DFT results

| crystal | symmetry | case | functional | remark | result |
|---|---|---|---|---|---|
| Ir | Fm-3m | kink in the B step (close-packed, with a triangular microfacet) on the (111) surface, unreconstructed, from the vicinal (9 11 5) surface with kinks 6.8 Å apart and terraces 7.8 Å wide | r²SCAN+rVV10 on rescaled PBEsol geometries | this method missed its lab check; not converged with the slab's thickness or the k-mesh | energy cost of forming a single kink 351 meV; mean thermal kink spacing x0 (independent-kink estimate, 25 °C) 110000 nm; mean thermal kink spacing x0 (independent-kink estimate, 200 °C) 740 nm; mean thermal kink spacing x0 (independent-kink estimate, 400 °C) 57 nm |
| cubic Mo | Im-3m, No. 229 | kink in the [001]-oriented step on the (110) surface, from the unreconstructed (10 5 -1) vicinal surface, kink spacing 7.8 Å, terrace width 6.6 Å | r²SCAN+rVV10 on rescaled PBEsol geometries | this method missed its lab check; not converged with the slab's thickness or the k-mesh; negative in at least one functional, perhaps from numerical error or the kinks' interaction | energy cost of forming a single kink -36 meV |
| cubic Pt | Fm-3m, No. 225 | kink on the close-packed B-type step (triangular microfacet) on the (111) surface, from the unreconstructed (17 19 9) vicinal surface, kink spacing 12.5 Å, terrace width 8.0 Å | r²SCAN+rVV10 on rescaled PBEsol geometries | this method missed its lab check; not converged with the slab's thickness or the k-mesh | energy cost of forming a single kink 250 meV; mean thermal kink spacing x0 (independent-kink estimate, 25 °C) 2300 nm; mean thermal kink spacing x0 (independent-kink estimate, 200 °C) 64 nm; mean thermal kink spacing x0 (independent-kink estimate, 400 °C) 11 nm |
| Cu | Fm-3m | kink in the B step (close-packed, with a triangular microfacet) on the (111) surface, unreconstructed, from the vicinal (9 11 5) surface with kinks 6.3 Å apart and terraces 7.3 Å wide | RPBE on rescaled PBEsol geometries | the same calculation in r2SCAN+rVV10 missed its lab check; not converged with the slab's thickness or the k-mesh | energy cost of forming a single kink 119 meV; mean thermal kink spacing x0 (independent-kink estimate, 25 °C) 13 nm; mean thermal kink spacing x0 (independent-kink estimate, 200 °C) 2.6 nm; mean thermal kink spacing x0 (independent-kink estimate, 400 °C) 1.2 nm |
| hexagonal Ru | P63/mmc, No. 194 | kink site along the close-packed step edges (alternately A and B) on the (0001) face, no reconstruction, from the (-1 4 -3 25) vicinal surface with 8.3 Å wide terraces and a kink-kink distance of 9.4 Å, average of A- and B-type steps | r²SCAN+rVV10 on rescaled PBEsol geometries | this method missed its lab check | energy cost of forming a single kink 318 meV; mean thermal kink spacing x0 (independent-kink estimate, 25 °C) 32000 nm; mean thermal kink spacing x0 (independent-kink estimate, 200 °C) 330 nm; mean thermal kink spacing x0 (independent-kink estimate, 400 °C) 33 nm |